Computed values

| Crystal | Symmetry | Case | Functional | Static relative permittivity |
|---|---|---|---|---|
| AcSBr | P4/nmm, no. 129 | uniaxial strain ∥ [001]: +2.4%, transverse dimensions constant | DFT-PBEsol | 13 |
| CsRbSiH6 | F-43m | - | DFT-r2SCAN | 6 |